DFT results

Task: estimate the r2SCAN result for AgCu2In (space group P-6m2).
Answer: crystal density 8.188 g/cc, mean distance to the closest neighbouring atom 2.533 Å, a 4.122 Å, c lattice constant 4.821 Å and average of the 6 shortest interatomic distances from the In site 2.670 Å

Task: estimate the PBEsol result for CsCl-type RuAl ((001) in-plane biaxial strain of +0.8%).
Answer: crystal density 8.000 g/cc, mean distance to the closest neighbouring atom 2.585 Å, shortest Al nearest-neighbour distance 2.585 Å, distance from aluminum to the furthest atom in its first coordination sphere 2.585 Å and out-of-plane strain ε_⊥ for the (001) orientation -0.775 %
When unstrained RuAl (CsCl type (B2), Pm-3m) is measured, the density is 7.87 g/cm³ (theoretical density).

Q: What does r2SCAN give for Mo2CSi (space group Pmm2, #25)?
A: The crystal density is 7.504 g/cc, the mean distance to the closest neighbouring atom is 2.280 Å, the a is 2.939 Å, the unit-cell parameter b is 3.032 Å, the c lattice constant is 5.761 Å and the average distance from the Mo site to the atoms in its nearest-neighbour shell is 2.223 Å.

Task: estimate the PBEsol result for B2 ScCu (space group Pm-3m).
Answer: crystal density 5.454 g/cc, mean distance to the closest neighbouring atom 2.779 Å, a 3.209 Å and average of the 8 shortest interatomic distances from the Cu site 2.779 Å
Experiment gives it a = 3.256 Å (CsCl type, 298 K).

Q: What does PBEsol give for zinc-blende GaP (space group F-43m) (-1.2% biaxial strain in the (001) plane)?
A: The crystal density is 4.217 g/cc, the mean distance to the closest neighbouring atom is 2.344 Å, the shortest Ga nearest-neighbour distance is 2.344 Å, the distance from gallium to the furthest atom in its first coordination sphere is 2.344 Å and the out-of-plane strain ε_⊥ for the (001) orientation is 1.030 %.
When unstrained GaP (F-43m) is measured, the density is 4.13 g/cm³ (theoretical density).

Task: estimate the r2SCAN result for WRuRhAl (space group P4mm, #99).
Answer: crystal density 12.34 g/cc, mean distance to the closest neighbouring atom 2.599 Å, a 2.866 Å, c lattice constant 6.799 Å and average of the 14 shortest interatomic distances from the W site 2.858 Å

Task: estimate the PBEsol result for AuCu3-type ScIn3 (space group Pm-3m).
Answer: crystal density 7.336 g/cc, mean distance to the closest neighbouring atom 3.147 Å, a 4.450 Å and average of the 12 shortest interatomic distances from the In site 3.147 Å
Experimentally, it has a = 4.477 Å (Cu3Au type).

Task: estimate the PBEsol result for ZrVC2 (space group P4/mmm, #123).
Answer: crystal density 6.374 g/cc, mean distance to the closest neighbouring atom 2.189 Å, a 3.145 Å, c lattice constant 4.378 Å and average of the 6 shortest interatomic distances from the Zr site 2.212 Å